DFT results

Compound & Symmetry & Functional & Formation enthalpy [eV per atom] \\
\hline
YPt5Ge & P4/mmm & r2SCAN meta-GGA & -0.8 \\
Au₂MnMgO₆ & No. 15 & r2SCAN+U & -1.1 \\